Ge2 Hf1 Ni1 (#129)
functional: r2SCAN
theoretical E_gap: 0.00 eV

TiAl2 (P6222)
functional: r2SCAN
theoretical E_gap: 0.00 eV

MgCu2GeSe4 (I-42m), -1.5% uniaxial strain along [001]
functional: revPBE0
theoretical E_gap: 1.94 eV

HgZnSn2Sb4 (I-4), +4.5% shear strain between [110] and [001]
functional: PBE0
remark: doubtful: the k-mesh, or the interpolation on it, may be too coarse
theoretical E_gap: 0.60 eV

Al2 Mo1 Pt1 (#123)
functional: rev-vdW-DF2
theoretical E_gap: 0.00 eV

Ge1 La2 Mg1 O6 (#148), +2% uniaxial strain along [11-20]
functional: r2SCAN
theoretical E_gap: 4.69 eV

Cu1 Ge2 La1 Ni1 (#119)
functional: MVS
theoretical E_gap: 0.00 eV

Co1 Cu8 Ni3 (#164)
functional: r2SCAN
theoretical E_gap: 0.00 eV

Mg1 Pb2 Sn1 Te4 (#10)
functional: HSE06
theoretical E_gap: 0.41 eV

Al1 P1 (#136)
functional: RS-DDH
theoretical E_gap: 2.52 eV
observed: Al1 P1 (cubic, F-43m): band gap = 2.42 eV

Ta3NbCr8 (P-4m2)
functional: r²SCAN+rVV10
theoretical E_gap: 0.00 eV

ordered ZnS0.5Se0.5 (#122)
functional: HSEsol
theoretical E_gap: 2.70 eV

ordered In0.4Ga0.4Al0.2Sb (#44)
functional: LDA
theoretical E_gap: 0.15 eV

As1 K1 (#63)
functional: PBEsol
theoretical E_gap: 0.00 eV

Al1 Hg1 Sc2 (#225)
functional: PBEsol
theoretical E_gap: 0.00 eV

ordered Hf0.5Zr0.5S2 (#10), -2% uniaxial strain along [010]
functional: TASK
theoretical E_gap: 1.62 eV

Sc4 Se3 Si1 (#139), +1% uniaxial strain along [100]
functional: HSE06
theoretical E_gap: 0.00 eV

Be1 Se1 Te1 Zn1 (#1)
functional: r²SCAN+D3(BJ)-ATM+SOC
theoretical E_gap: 1.95 eV

Sr3Ca5Ru2N8 (P1)
functional: r2SCAN
theoretical E_gap: 0.18 eV

K1 O2 Sc1 (#194)
functional: HSE06
theoretical E_gap: 5.48 eV

Lu1 Na1 O2 (#194)
functional: r²SCAN+rVV10
theoretical E_gap: 4.10 eV

27R-SiC (R3m), -0.8% biaxial strain in the (0001) plane
functional: vdW-DF2
theoretical E_gap: 2.49 eV
observed: unstrained SiC (3C): band gap = 2.3 eV (indirect; same value listed for 0 K and room temperature)

B2 Ge1 Mg1 N4 (#121), +2.4% uniaxial strain along [100], other dimensions held
functional: r2SCAN
theoretical E_gap: 3.59 eV

Cl3 Na1 Sn1 (#36)
functional: HSE06
theoretical E_gap: 3.42 eV

Mg1 O1 (#160)
functional: LDA
theoretical E_gap: 3.67 eV
observed: Mg1 O1 (Fm-3m): band gap = 7.7 eV (approximate)

Ir4 Mg1 Y1 (#216)
functional: PBEsol
theoretical E_gap: 0.00 eV

Cu2Ga2S5 (P-3m1), on the lattice of Mn2Ga2S5
functional: HSE06
theoretical E_gap: 0.00 eV

ordered Cd0.5Zn0.5O (#115), on the lattice of MgZnO2
functional: PBEsol
theoretical E_gap: 0.00 eV

Mg1 S1 (#136)
functional: DSH
theoretical E_gap: 5.60 eV

S4 Se1 Sn1 (#10)
functional: HSE06
theoretical E_gap: 1.62 eV

Ca1 Cd2 Se4 Zn1 (#160)
functional: HSE06
theoretical E_gap: 1.78 eV

LiTiRhPb (F-43m)
functional: DD-RSH-CAM
theoretical E_gap: 1.15 eV